Calculated properties

| compound | system | method | remark | result |
|---|---|---|---|---|
| the reaction HCHO* → CH2* + O* on Ru(0001) precovered with 1.3 cod per nm² | 1.59 nm² cell, cod: 1,5-cyclooctadiene | r²SCAN+rVV10//rev-vdW-DF2 | the same calculation in rev-vdW-DF2 missed its lab check on clean surfaces' barriers | ETS − EIS, with the adsorbed reactant as initial state 0.95 eV; reverse reaction barrier with respect to separately adsorbed products 2.12 eV |
| reaction Cu(dmap)2* → Cu(CH3N(CH3)CH2C(CH3)O)(dmap)* + H* on Al/Cu-terminated θ-CuAl2(101) | dmap: 1-dimethylamino-2-propoxide | optB88-vdW//rev-vdW-DF2 | the same calculation in rev-vdW-DF2 missed its lab check; a bond is so stretched that an adsorbate may be little more than its pieces; the barrier may be far too high, as the path may not begin at the reactant's lowest pose; it probably has a faster way to split | ETS − EIS, with the adsorbed reactant as initial state 1.56 eV |
| the reaction Hf(N(CH3)2)3(NH3)* → Hf(N(CH3)2)3* + NH3* on Hf/N-terminated HfN(100) | - | optB88-vdW//rev-vdW-DF2 | the same calculation in rev-vdW-DF2 missed its lab check; the barrier may be too low, as DFT didn't follow the whole path | ETS − EIS, with the adsorbed reactant as initial state 0.85 eV |
| elementary step (CH3)3CNH2* → CH3C(CH2)(CH3)NH2* + H* on NH-covered Mo(110) with 10.7 preadsorbed NH per nm² | simulation cell of 1.12 nm² in the surface plane | rev-vdW-DF2 | this method missed its lab check on clean surfaces' barriers | ETS − EIS, with the adsorbed reactant as initial state 1.17 eV; Ea,app (from the gas-phase reactant) 0.55 eV; ΔΔE_TS (covered − clean, each vs. gas phase) 1.25 eV |
| Al(acac)Cl2* → AlCl2* + acac* step on the aluminum-terminated NiAl(100) surface | acac: acetylacetonate | optB88-vdW//rev-vdW-DF2 | the same calculation in rev-vdW-DF2 missed its lab check; an adsorbate has partly split; DFT didn't follow the whole path | ETS − EIS, with the adsorbed reactant as initial state 0.90 eV |
| *CH3F → *CH3 + *F on Mo5Si3(110) (Si-terminated) | - | RPBE//rev-vdW-DF2 | a structure isn't fully relaxed; the reactant is unbound in this method, so this means little | ETS − EIS, with the adsorbed reactant as initial state 0.87 eV |
| cyclo[C(CH2CH3)(SiI2)CHCHCHCH](ads) → cyclo[C(CH2CH3)(SiI)CHCHCHCH](ads) + I(ads) on Ni/Si-terminated NiSi(010), axes ordered b < a < c | - | r²SCAN+rVV10//rev-vdW-DF2 | the same calculation in rev-vdW-DF2 missed its lab check | ETS − EIS, with the adsorbed reactant as initial state 0.31 eV |
| reaction Co(iPr-amd)2* → Co(CH3CH(CH3)NC(CH3)NC(CH3)CH3)(iPr-amd)* + H* on Co/Si-terminated CoSi(100) precovered with 3.8 I per nm² | 1.56 nm² cell, iPr-amd: N,N'-diisopropylacetamidinate | rev-vdW-DF2 | this method missed its lab check on clean surfaces' barriers; the program warned about an electronic state; the search may have missed a lower arrangement of the layer | ETS − EIS, with the adsorbed reactant as initial state 0.85 eV |
| the reaction CF2* → CF* + F* on Ir(100) | - | optB88-vdW//rev-vdW-DF2 | the same calculation in rev-vdW-DF2 missed its lab check | ETS − EIS, with the adsorbed reactant as initial state 0.43 eV |
| splitting of adsorbed cod into adsorbed cyclo[CH2CH2CHCHCH2CHCHCH] and adsorbed H on Pt(111) | cod: 1,5-cyclooctadiene | RPBE//rev-vdW-DF2 | - | ETS − EIS, with the adsorbed reactant as initial state 0.73 eV; Ea,app (from the gas-phase reactant) 0.56 eV |
| *C2H5 → *CH3CH + *H on Ni2Al3(10-11) (Al-terminated) | - | RPBE//rev-vdW-DF2 | - | ETS − EIS, with the adsorbed reactant as initial state 1.52 eV |
| the reaction cyclo[CH2CH2CH2CH2CH2]* → cyclo[CH2CH2CH2CH2CH]* + H* on Rh(100) | - | r²SCAN+rVV10//rev-vdW-DF2 | the same calculation in rev-vdW-DF2 missed its lab check | ETS − EIS, with the adsorbed reactant as initial state 0.41 eV; Ea,app (from the gas-phase reactant) -0.43 eV |